Simulation summary

double perovskite Sr2CoNbO6 [Fm-3m], neutral Co-on-Nb antisite defect, supercell of 40 atoms
functional: r2SCAN+rVV10
theoretical E_gap (HOMO-LUMO): 0.000 eV

In5GaN6 [P2]
functional: vdW-DF
theoretical E_gap (HOMO-LUMO): 0.000 eV

Cs2AgAuCl6 [I4/mmm], I substituting for Cl (next to 1 Ag), 1 in 24
functional: r2SCAN0
theoretical E_gap (HOMO-LUMO): 2.178 eV

orthorhombic SiSe2 [Ibam], Sb substituting for Si, 1 in 16
functional: B3LYP
theoretical E_gap (HOMO-LUMO): 1.323 eV
cell spin magnetic moment: 1 μB
largest single-site spin moment (m_max): 0.215 μB

ZrRhSb [F-43m]
functional: DFT-HSE06
theoretical E_gap (HOMO-LUMO): 1.572 eV

AgCuCdSiTe4 [I-4], V substituting for Si, 1 in 5
functional: DD-r2SCANH
theoretical E_gap (HOMO-LUMO): 0.873 eV
cell spin magnetic moment: 1 μB
largest single-site spin moment (m_max): 1.790 μB

Sc3In2Al3N8 [R3m], substitutional Zr impurity at the Sc site (site 3 of 3), 16.7% Zr-doped
functional: r2SCAN+D3(BJ)
theoretical E_gap (HOMO-LUMO): 0.000 eV

Cu2CdSnS3Se [Cm]
functional: DFT-HSE06
theoretical E_gap (HOMO-LUMO): 1.080 eV

Te (tellurium) [P3_121], Be substitutional, 11.1% Be-doped
functional: mBJ
theoretical E_gap (HOMO-LUMO): 0.000 eV

MgNiP2O7 [C2], neutral O vacancy (site 3 of 4), 33-atom cell
functional: DD-r2SCANH
theoretical E_gap (HOMO-LUMO): 5.850 eV
cell spin magnetic moment: 6 μB
largest single-site spin moment (m_max): 1.825 μB

Y3Sc5N8 [P2/m]
functional: LDA (VWN)
theoretical E_gap (HOMO-LUMO): 0.038 eV

InGa3N2As2 [R3m]
functional: r2SCAN+rVV10
theoretical E_gap (HOMO-LUMO): 0.000 eV

Mo2SSe2Te [P3m1], neutral missing Mo atom (next to 3 S and 3 Se), supercell of 24 atoms
functional: r2SCAN+rVV10
theoretical E_gap (HOMO-LUMO): 0.000 eV

Zr3SSe5 [P3m1], substitutional Sn impurity at the Zr site (site 1 of 3), 1 of 12 replaced
functional: r2SCAN+rVV10
theoretical E_gap (HOMO-LUMO): 0.000 eV

SiC2N4 [Pn-3m], substitutional W impurity at the Si site, 1 of 8 replaced
functional: sX-LDA
theoretical E_gap (HOMO-LUMO): 1.976 eV
cell spin magnetic moment: 2 μB
largest single-site spin moment (m_max): 1.300 μB

InSiTe3 [P-31m], substitutional Mo impurity at the Te site, 1 of 18 replaced
functional: EV93
remark: doubtful: the moment doesn't fit the electron count, so bands are partly filled on this k-mesh
theoretical E_gap (HOMO-LUMO): 0.000 eV

InBiSe2 [R3m], neutral native Bi interstitial, supercell of 28 atoms
functional: DFT-HSE06
theoretical E_gap (HOMO-LUMO): 0.000 eV

rutile SnO2 [P42/mnm], As substituting for O, 1 in 16
functional: PBEsol+D3
theoretical E_gap (HOMO-LUMO): 0.000 eV

stannite-type Cu2ZnSiTe4
functional: vdW-DF2
theoretical E_gap (HOMO-LUMO): 0.173 eV

MgVO3 [Cmcm]
functional: HSE12
theoretical E_gap (HOMO-LUMO): 4.910 eV
largest single-site spin moment (m_max): 1.031 μB

Zn-kapellasite (H6Cu3ZnO6Cl2), neutral missing O atom, supercell of 36 atoms
functional: DFT-HSE06
theoretical E_gap (HOMO-LUMO): 1.826 eV
cell spin magnetic moment: 4 μB
largest single-site spin moment (m_max): 0.771 μB

GeSb4Se4 [P-3m1], Si substituting for Ge, 1 in 4
functional: DFT-HSE06
theoretical E_gap (HOMO-LUMO): 0.034 eV

Be12Cd4Zn8Te23Br [P3m1]
functional: DFT-HSE06
theoretical E_gap (HOMO-LUMO): 0.000 eV

MgTl2SnTe4 [I-42m], Pb substituting for Sn, 1 in 4
functional: SOGGA
theoretical E_gap (HOMO-LUMO): 0.170 eV